Computed values

- amorphous InGaZnO$_{4}$, In atom (with a share of the trapped electrons; neighbours O at 2.17, 2.22 and 2.23 Å; nearest metal Zn at 2.58 Å; 1.42 Å from the defect) at an O vacancy holding one H (charge -1; as H on metal; the missing O was bonded to 1 In and 3 Zn; nearest metals In at 1.4 Å, Zn at 2.2 Å, Zn at 2.4 Å, Zn at 3.0 Å and In at 3.2 Å): r2SCAN (remark: such values missed their lab check, which had only other elements; a learned potential made the glass; metals trap two of the electrons, and in HSE06 such forms are almost never as stable as charge +1; includes a lasting rearrangement of the glass) nuclear quadrupole interaction constant C_Q(¹¹⁵In) -284 MHz, EFG tensor asymmetry 0.45